We ran r2SCAN on yttrium aluminum oxide (Y₄Al₄O₁₁) [Pm, No. 6] and found that its average volume of yttrium atoms by Bader partitioning is 12.2 Å3, its average volume of aluminum atoms by Bader partitioning is 5.0 Å3 and its average volume of oxygen atoms by Bader partitioning is 12.1 Å3. When C5H4BrClCuN [P21/c] is calculated with r2SCAN+rVV10, the average volume of nitrogen atoms by Bader partitioning is 13.3 Å3, the average volume of hydrogen atoms by Bader partitioning is 6.3 Å3, the average volume of copper atoms by Bader partitioning is 13.8 Å3, the average volume of carbon atoms by Bader partitioning is 10.3 Å3, the average volume of bromine atoms by Bader partitioning is 31.9 Å3 and the average volume of chlorine atoms by Bader partitioning is 30.4 Å3.